DFT results

monoclinic Y$_{2}$TiIr$_{2}$ (C2/c), 193Ir nuclear gamma resonance (NGR) spectrum; DFT-r2SCAN; Mössbauer quadrupole splitting of iridium -3.87 mm/s; EFG tensor eigenvalue V$_{zz}$ for Ir -23.6 ×10²¹ V/m²; η$_{Q}$(Ir) 0.62
tetragonal Ba$_{2}$S (P4/nmm); r2SCAN+rVV10; DOS at E$_{F}$ 0.53 per eV per atom; γ$_{bare}$ 3.75 mJ/(mol K²)
monoclinic In$_{2}$NpI$_{4}$Br$_{2}$ (C2/m); r2SCAN+rVV10; absolute value of the spin moment μ$_{S}$ at the Np site (SOC included) 2.86 μB; net μ$_{spin}$ (SOC) 2.89 μB per formula unit
orthorhombic HfAuZn$_{3}$ (Pnma); DFT-r2SCAN; EFG tensor eigenvalue V$_{zz}$ for Au 22.1 ×10²¹ V/m²; η$_{Q}$(Au) 0.68
CdI$_{2}$/BiBrTe bilayer; r2SCAN+rVV10 with HSE06 band edges; CBO (CdI$_{2}$ − BiBrTe) 1.057 eV
Rb2IrNb3O12 (R-3m); DFT-r2SCAN; EFG tensor eigenvalue V$_{zz}$ for Ir -15.7 ×10²¹ V/m²; η$_{Q}$(Ir) 0.00
tetragonal SrRuIrAs$_{2}$ (I$\bar{4}$m2); DFT-r2SCAN; EFG tensor eigenvalue V$_{zz}$ for Ru 1.15 ×10²¹ V/m²
Ca2ScSbO6 (P21/c), Fe on Sc's site, in the growth that favours it most; r2SCAN with HSE06 band edges (remark: further charges may be stable); formation energy (E$_{F}$ = E$_{g}$/2) 0.09 eV
hexagonal YNi$_{4}$Cu (P$\bar{6}$m2); r2SCAN + SOC; magnetocrystalline anisotropy coefficient -0.062 MJ/m³; magnetocrystalline anisotropy (MCA) -0.0078 meV per magnetic atom
tetragonal CrNi$_{9}$Al$_{2}$ (P4/mmm); r2SCAN + SOC; magnetocrystalline anisotropy coefficient 0.23 MJ/m³; magnetocrystalline anisotropy (MCA) 0.19 meV per magnetic atom
monoclinic MnIrSb$_{6}$ (C2/m); r2SCAN+rVV10; magnitude of the Ir quadrupole coupling constant 53.7 MHz; highest NQR transition frequency for Ir 29.4 MHz
LaCu2Au4 (I4/mmm), 197Au Mössbauer spectrum; DFT-r2SCAN; Mössbauer quadrupole splitting of gold 2.04 mm/s; EFG tensor eigenvalue V$_{zz}$ for Au 18.9 ×10²¹ V/m²; η$_{Q}$(Au) 0.33
BC8 silicon, at 600 K; DFT-r2SCAN (remark: metallic, and in good metals electrons carry most of the heat; the lattice part leaves out scattering by electrons, so may be too high); lattice thermal conductivity κ$_{L}$ 16 W/(m K); lattice contribution to the thermal conductivity with 100 nm grains 8.6 W/(m K); thermal diffusivity of the lattice 7.3 mm²/s; percent of lattice heat conduction due to interband phonon tunneling 2
triclinic Ag$_{6}$AuSb (P$\bar{1}$); DFT-r2SCAN; EFG tensor eigenvalue V$_{zz}$ for Au 14.4 ×10²¹ V/m²; η$_{Q}$(Au) 0.04; magnitude of the Au quadrupole coupling constant 191 MHz; highest NQR transition frequency for Au 95.3 MHz
tetragonal Sc$_{5}$Co$_{2}$PtIn$_{2}$ (P4/mbm); DFT-r2SCAN; mean spins by Hirshfeld partitioning (Co) 0.69 μB
monoclinic barium ditelluride (C2/c); r2SCAN+rVV10 shifted to the HSE06 gap; 589 nm refractive index 2.01